Calculated properties

formula; system; method; remark; core-level Mo 3d5/2 binding energy (from the Fermi level, calibrated to one measured line) [eV]; core-level Mo 3d5/2 binding-energy shift (relative to the substrate's own line) [eV]
adsorbate-free Mo(110); "surface Mo atom (bonded to 10 Mo, and to F of the adsorbate; level with the adsorbate-free surface's top heavy atom; one of 3 alike) beside reacted CF2 (split into CF (on Mo) and F (on Mo)), surface coverage 0.89 nm⁻²"; PBEsol ΔSCF on r²SCAN+rVV10 geometries; "its lab check passed, but had no case like this; other products may be lower"; 227.82; -0.08